[HSE06] Ni8N [Fm-3m]: largest spin moment on one atom = 0.794 μB
[PBEsol+D3] ordered Na0.5Li0.5HS [C2], iodine atom occupying a sulfur lattice site, site fraction 1/8 (remark: doubtful: the result may have an error that comes from the set-up or the analysis): largest spin moment on one atom = 0.115 μB